Formula	Space group	Method	Result
Rb5NbS4F2	Amm2	r²SCAN+rVV10	field gradient Vzz (Nb) 1.97 ×10²¹ V/m²; field gradient's asymmetry (Nb) 0.78; quadrupole coupling size (Nb) 15.3 MHz; highest NQR line (Nb) 2.42 MHz; field gradient Vzz (F) -0.38 ×10²¹ V/m²; field gradient's asymmetry (F) 0.80
Rb3Mg2CdCl9	P-3m1	r²SCAN + spin-orbit coupling	r2SCAN gap with the coupling 4.07 eV
V2FeB2	Immm	r2SCAN	volume 9.4 Å³ per atom
ordered Sr0.5Ca0.5RuSi	P4mm	r2SCAN	wavelength (dip in reflectance) 630 nm; reflectance (dip in reflectance) 36 %
CaRh6Bi4	P-6m2	r2SCAN	permittivity at 633 nm (ε1) 3.6; permittivity at 633 nm (ε2) 22
Ti2NbCu2Zn2	C2/m	r2SCAN	electrons per atom (filled shells, Ti 3d) 3.1; band centre from the Fermi level (filled shells, Ti 3d) -1.66 eV; electrons per atom (filled shells, Nb 4d) 4.8; band centre from the Fermi level (filled shells, Nb 4d) -1.78 eV; electrons per atom (filled shells, Cu 3d) 9.7; band centre from the Fermi level (filled shells, Cu 3d) -3.54 eV
Ba2Au5Ga4	Fmmm	r2SCAN	volume 23.3 Å³ per atom
MgMn2Se3	Immm	r2SCAN	hole mass (along b) 0.31 m_e; hole mass (along a) 0.90 m_e; hole mass (along c) 1.2 m_e